Q: What does GFN1-xTB (tight binding) give for InGa2Al3P6 (P31m)?
A: The VRH shear modulus G is 34.41 GPa, the Hill-averaged Young's modulus is 88.86 GPa, the maximum phonon frequency at Γ (simulation cell) is 374.0 cm^-1, the energy relative to the composition-weighted average of InAlP2 and GaAlP2 in their P3m1 forms is -41.16 meV atom⁻¹, the ν_H is 0.291 and the Vickers hardness (empirical model) is 5.196 GPa.